Computed values

With r2SCAN+rVV10//rev-vdW-DF2, we obtain for the reaction Ni(acac)2* → Ni(CH3C(O)CHC(CH2)O)(acac)* + H* on Al-terminated Ni2Al3(10-11) (acac: acetylacetonate) (remark: this method puts whole depositions too far uphill) a reaction energy (each species adsorbed separately) of -0.18 eV.
With CCSD(T)//ωB97X-D3(BJ), we obtain for the gas-phase dissociative electron attachment e⁻ + SeMe(NEt2) → SeMe⁻ + NEt2 (remark: not checked against measurements) a thermochemical threshold energy at 0 K of 0.34 eV.
Calculations on the etch step (*Ge)GeI3 + H(g) → *Ge• + GeHI3(g) (H• breaking the last Ge-Ge back bond) on H-covered Ge(111) with one adatom bound to each topmost Ge (in-plane cell area of 1.25 nm²) with HSE06-D3(BJ)//r2SCAN+rVV10 (remark: not checked against measurements; other bonds change too) yield a reaction energy (from the separated reactants to the separated products) of -0.11 eV, a reaction energy (from the separated reactants to the adsorbed products, before desorption) of -0.90 eV and a desorption energy of the gaseous product of 0.79 eV.
Calculations on an O atom (bonded to 3 Ga; 2.86 Å from the defect) at an O vacancy (charge +2; the missing O was bonded to 1 In and 2 Ga; nearest metals In at 2.3 Å, Ga at 2.5 Å, Ga at 2.9 Å, Ga at 3.1 Å and Ga at 3.3 Å) in amorphous indium-gallium oxide (1:5 In:Ga) with r2SCAN (remark: not checked against measurements; a learned potential made the glass; includes a lasting rearrangement of the glass; without the cell's charged background, about 0.2 eV higher per unit of positive charge; with the core hole its sign may differ) yield an initial-state O 1s binding-energy shift (relative to its element's mean in the defect-free film) of 0.02 eV and an initial-state O 1s binding-energy shift (relative to the same atom without the defect) of 0.02 eV.
Calculations on the gas-phase protolysis NbCp(CO)4 + N2H4 → Nb(NH2NH)(CO)4 + CpH with transition-state theory with Eckart tunneling on PW6B95-D3(BJ)//ωB97X-D3(BJ) (remark: the same calculation in ωB97M-V missed its lab check on rates) yield a log10 of the rate constant in cm³ molecule⁻¹ s⁻¹ (100 °C, high-pressure limit) of -34.7, a log10 of the rate constant in cm³ molecule⁻¹ s⁻¹ (200 °C, high-pressure limit) of -30.6, a log10 of the rate constant in cm³ molecule⁻¹ s⁻¹ (300 °C, high-pressure limit) of -27.8 and a log10 of the rate constant in cm³ molecule⁻¹ s⁻¹ (400 °C, high-pressure limit) of -25.9.
With ωB97M-V//ωB97X-D3(BJ), we obtain for the gas-phase dissociative electron attachment e⁻ + Y(vinyl)3 → Y(vinyl)2 + C2H3⁻ (remark: not checked against measurements) a thermochemical threshold energy at 0 K of 2.89 eV.
With rev-vdW-DF2//r2SCAN+rVV10, we obtain for the reaction O-WF5* + H2Se → O-WF4(SeH)* + HF (co-reactant's ligand exchange; following O-H* + WF6 → O-WF5* + HF; the grafted W is bonded to one O of the surface) on hydroxylated α-cristobalite SiO2(101) (single silanols, 4.9 OH/nm²) (simulation cell of area 1.63 nm²) (remark: not checked against measurements) an adsorption energy before reaction (negative if bound) of -0.39 eV, a reaction energy (from the separated reactants to the separated products) of 0.57 eV, a reaction energy (from the separated reactants to the separated products, at the best site found) of 0.39 eV, a reaction energy (from the separated reactants to the adsorbed products, before desorption) of 0.11 eV and a desorption energy of the gaseous product of 0.47 eV.
Calculations on interstitial H near the interface of pseudomorphic Al0.5Ga0.5N on GaN(0001) (5.1 Å into the GaN from interface 2, the N face, (000-1), of GaN against Al0.5Ga0.5N, bonded to 1 N at charge +1, bonded to 3 Ga at charge -1) with HISS (remark: one site in one model; one charge is only metastable; its depth differs with its charge; the same calculation in HSE06 missed its lab check) yield a transition level above valence band of GaN (+1/0) of 4.40 eV.
With HSE06, we obtain for interstitial O near the interface of amorphous HfO2 on amorphous InGa3Zn2O8 (4.1 Å into the amorphous HfO2 from interface 2, bonded to 2 Hf + 1 O at charge 0, bonded to 5 Hf at charge -2) (remark: one site in one model; not converged with the cell's size; its depth differs with its charge; this method missed its lab check) an effective correlation energy U (charge -1) of -0.69 eV.
With LC-ωPBE-D3(BJ)/SMD//B3LYP-D4, we obtain for the wet-etch step in which HF, with H3O⁺ present, breaks the Si-Si bond of SiF2-Si on an edge of a ten-atom silicon cluster terminated by H (cluster model of the (100) Si face), in aqueous solution (associative reaction path, 1 M etchant as a preformed complex, 3 added explicit waters) (remark: this method missed its lab check; no saddle was found, so a constrained structure stands in for it) a Gibbs energy of the second transition state relative to the separated reactants (Si-Si breaks, 25 °C) of 119.6 kJ/mol.
With PBEsol, we obtain for a single Ag adatom at a close-packed step of Au(100) (remark: the same calculation in r2SCAN+rVV10 missed its lab check on barriers) a hopping barrier on the upper terrace of 0.608 eV, a hopping barrier along the step's foot of 0.391 eV, a barrier for descending the step by a hop, from its upper edge of 0.773 eV, a Ehrlich-Schwoebel barrier by a hop (descent saddle less terrace saddle) of 0.159 eV, a barrier for descending the step by exchange, from its upper edge of 0.666 eV and a Ehrlich-Schwoebel barrier by exchange (descent saddle less terrace saddle) of 0.053 eV.
Calculations on Sr on Hf's site next to Y on Hf's site in HfO2 [Pca21] (charge 0, spin 1/2, about C1 symmetry, nucleus: Sr with 8 O at 2.33 to 2.86 Å, part of the defect, 2.47 Å from the atom with the most spin) with HSE06 (remark: a lower, rearranged state exists; the electron may be partly the host's own) yield a quadrupole coupling eQVzz/h of ⁸⁷Sr of -87.4 MHz, a field-gradient asymmetry η of 0.73, a net spin on the atom (in its Voronoi cell) of 0.000 electrons, a net s spin on the atom (in its PAW sphere) of -0.001 electrons, a net p spin on the atom (in its PAW sphere) of 0.001 electrons and a net d spin on the atom (in its PAW sphere) of -0.001 electrons.
With r2SCAN on HSE06 geometries, we obtain for the C-vacancy pair (CN–VN) in c-BN (charge -1, spin 1/2, about Cs symmetry, nucleus: B with 3 N at 1.53 to 1.60 Å, with the most spin) (remark: the sign means little, as η is near 1) a quadrupole coupling eQVzz/h of ¹¹B of 0.41 MHz.
Calculations on bond scission NH3* → NH2* + H* on Mo(110) bearing 1.1 coadsorbed toluene per nm² (A = 1.75 nm²) with harmonic transition-state theory on optB88-vdW//rev-vdW-DF2 (remark: the same calculation in rev-vdW-DF2 missed its lab check on clean surfaces' barriers) yield a log10 of the forward rate constant in s⁻¹ (200 °C) of 6.1, a log10 of the forward rate constant in s⁻¹ (300 °C) of 7.2, a log10 of the forward rate constant in s⁻¹ (400 °C) of 7.9 and a log10 of the backward rate constant in s⁻¹ (300 °C, per site at unit coverages) of -1.1.
With r2SCAN ΔSCF, we obtain for the Sn-Te pair (SnSi–TeSi) in diamond cubic Si [Fd-3m] (charge 0, atom: Sn with 3 Si at 2.51 to 2.52 Å and 1 Te at 2.85 Å, part of the defect) (remark: such values missed their lab check, which had only other elements; one k-point can split like atoms by about 0.3 eV) an initial-state part of the Sn 3d shift (relative to Sn on Si's site at charge 0) of 0.56 eV.
With r2SCAN, we obtain for a Ga atom (bonded to 4 O; 3.82 Å from the defect) at an O vacancy (charge +2; the missing O was bonded to 1 In, 1 Ga and 2 Zn; nearest metals Zn at 1.9 Å, Ga at 2.2 Å, In at 2.6 Å, Zn at 2.7 Å and Zn at 3.0 Å) in low-density a-InGaZnO4 (ρ = 4.75 g/cm³) (remark: not checked against measurements; a learned potential made the glass; includes a lasting rearrangement of the glass; without the cell's charged background, about 0.2 eV higher per unit of positive charge; with the core hole its sign may differ) an initial-state Ga 1s binding-energy shift (relative to its element's mean in the defect-free film) of -0.21 eV and an initial-state Ga 1s binding-energy shift (relative to the same atom without the defect) of 0.07 eV.
Calculations on CaNiIn4 [Cmcm] ((110) single crystal, in-plane transport perpendicular to [001], fully diffuse surface scattering (p = 0)) with r2SCAN + a Boltzmann size-effect model (remark: not checked against measurements; its bulk resistivity comes from a calculation that missed its lab check) yield a thin-film resistivity at 295 K (5 nm thick) of 42.5 μΩ cm, a thin-film resistivity at 295 K (10 nm thick) of 31.8 μΩ cm and a thin-film resistivity at 295 K (20 nm thick) of 26.0 μΩ cm.
Calculations on Al/Ru-terminated RuAl(110) with one Al atom 4.2 Å below the surface replaced by I with rev-vdW-DF2 (remark: this method missed its lab check on pure metals) yield a substitution energy (I taken from gaseous HI minus ½ H2, Al returned to solid Al) of 3.05 eV.
With r2SCAN, we obtain for the S-Si pair (SC–SiC) in 4H-SiC [P6_3mc] (4H polytype, charge 0, C1 symmetry, local vibrational mode: the highest of 3, in a phonon gap) (remark: its lab check passed, but had no case like this) a harmonic wavenumber of 687 cm-1 and a harmonic wavenumber (³⁰Si in place of ²⁸Si at the defect's Si) of 676 cm-1.
With PBEsol, we obtain for layered hexagonal (held flat) Zn0.67Mg0.33O with uncompensated vacancies on 4.17% of the O sites (fully relaxed Zn32Mg16O46 supercell, one special quasi-random structure) (remark: not checked against measurements) an energy relative to the wurtzite phase of 64.6 meV per formula unit.
Calculations on the reaction HfH(NH2)(Cp)* → HfH(NH2)* + (Cp)* on Hf/N-terminated HfN(100) with optB88-vdW//rev-vdW-DF2 (remark: this method puts whole depositions too far uphill) yield a reaction energy (each species adsorbed separately) of 0.80 eV.
With PBEsol on r2SCAN+rVV10 geometries, we obtain for a substrate-free GeO2 film (tetragonal rutile, P42/mnm) with (101) orientation and 6 layers of cations (uncapped, lattice free to relax in plane, pre-relaxation areas) (remark: not checked against measurements) a surface energy (mean of both faces) of 1.63 J/m2, an energy relative to the bulk rutile (P42/mnm) phase of 391.7 meV per cation and a magnitude of the difference between its faces' vacuum levels of 0.00 eV.
Calculations on C on the O site (CO) in monoclinic ZrO2 (3-fold Zr-coordinated O site, mean distance 2.09 Å, total magnetic moment 0 μB for q = +4 and 1 μB for q = +3) with HSE06 + one-dimensional multiphonon theory (remark: it has rearranged away from the named sites; from an extrapolated curve; other routes probably dominate; such values missed their lab check badly, and real capture can be far faster) yield a direct multiphonon capture cross-section at 300 K (electron capture at charge +4) of 5.8e-18 cm², a direct multiphonon capture cross-section at 150 K (electron capture at charge +4) of 2.4e-18 cm², a direct multiphonon capture cross-section at 450 K (electron capture at charge +4) of 2.2e-17 cm², a direct multiphonon capture coefficient at 300 K (electron capture at charge +4) of 3.8e-11 cm³/s and an activation energy of the capture cross-section near 300 K (electron capture at charge +4) of 0.07 eV.
With ωB97M-V/SMD//B3LYP-D4, we obtain for the second transition state in the aqueous cleavage of the Si-Si bond of SiHF2-SiH3 (a cluster model of silicon) by HF2⁻ with NH4⁺ (3 further explicit waters, etchant at 1 mol/L, its parts already together, associative path; at this point: Si-F forms and H transfer) a Si-Si Wiberg bond order (bond to the leaving group) of 0.87, an intrinsic atomic orbital charge on the central Si of 1.38 e, an intrinsic atomic orbital charge on the leaving Si of 0.25 e and a Si-F Wiberg bond order (forming bond) of 0.18.
Calculations on an O atom (neighbours Ga at 1.88 Å (which has 4 O), In at 2.09 Å (6 O), In at 2.21 Å (4 O); 2.35 Å from the defect) at an O vacancy with one H 2.1 Å away (charge -1; as H on metal; the missing O was bonded to 1 In and 2 Ga; the metals nearest to the vacant site are Ga at 1.4 Å, In at 1.7 Å, Ga at 2.5 Å, Ga at 3.4 Å and Ga at 3.4 Å) in amorphous In-Ga oxide (In:Ga = 1:1) with r2SCAN (remark: not checked against measurements; a learned potential made the glass; the structure isn't a minimum in HSE06; metals trap two of the electrons, and in HSE06 such forms are almost never as stable as charge +1; without the cell's charged background, about 0.2 eV higher per unit of positive charge; with the core hole its sign may differ) yield an initial-state O 1s binding-energy shift (relative to its element's mean in the defect-free film) of -0.63 eV and an initial-state O 1s binding-energy shift (relative to the same atom without the defect) of -0.87 eV.
Calculations on the aqueous cleavage of the Si-N bond of Si(OSi(OH)3)(OH)2-NHSiH3 (a cluster model of nitride with silica on it) by H3PO4 with H3O⁺ (associative reaction path, 1 M etchant as a preformed complex, 3 added explicit waters) with PBE0-D3(BJ)/SMD//B3LYP-D4 (remark: this method missed its lab check; ωB97M-V's Si-N barriers are far below those from measured etch rates) yield a Gibbs energy barrier at 25 °C (largest rise from the reactants or any minimum reached first) of 21.4 kJ/mol and a log10 of the Eyring rate per bond in s⁻¹ (25 °C, 1 mol/L of preassociated etchant) of 9.0.
With ωB97M-V/SMD//B3LYP-D4, we obtain for the aqueous cleavage of the Si-H bond of SiF3-H by F⁻ with NH4⁺ (reactants plus 3 explicit H2O, preformed etchant complex conc. 1 M, associative mechanism, alt. to lowest path found) (remark: this method missed its lab check; rough, as a constrained structure stands in for a saddle) a Gibbs energy barrier at 25 °C (largest rise from the reactants or any minimum reached first) of 70.3 kJ/mol.
Calculations on rock-salt MgO with 2 Cd for Mg in 16 formula units (one quasi-random cell, stress-free, space group Fmmm) with PBEsol (remark: not checked against measurements) yield a calculated band gap of 3.30 eV.
With optB86b-vdW on r2SCAN geometries, we obtain for vacancy-assisted Co migration in TiSi [Pnma] (replacing titanium, paired with a titanium vacancy, with b < c < a) (remark: the same calculation in r2SCAN missed its lab check) an activation energy of diffusion at a fixed vacancy concentration of 2.73 eV.
Calculations on the aqueous half-reaction [WOF4(H2O)]⁻ + H⁺ + e⁻ ⇌ [WF4(OH)(H2O)]⁻ with ωB97M-V/C-PCM//B3LYP-D4 with no outer waters (remark: the same calculation in ωB97M-V/SMD missed its lab check) yield a standard reduction potential vs SHE of -0.92 V.
With HSE06 on r2SCAN geometries, we obtain for an In atom (bonded to 5 O; to 6 O without the defect; 2.89 Å from the defect) at an O vacancy holding two H (charge +2; as one H on metal and a hydroxyl; the missing O was bonded to 3 In; nearest metals In at 2.2 Å, In at 2.3 Å, In at 2.4 Å, In at 3.2 Å and In at 3.2 Å) in amorphous-phase In2O3 (remark: such values missed their lab check, which had only other elements; a learned potential made the glass) a quadrupole coupling C_Q of ¹¹⁵In of -351 MHz.
Calculations on the pristine monoclinic WO3(001) slab after adding 1.8 HCl per nm² as adsorbate (cell area 1.08 nm²) with r2SCAN+rVV10 yield a number of broken back bonds in the cell of 0.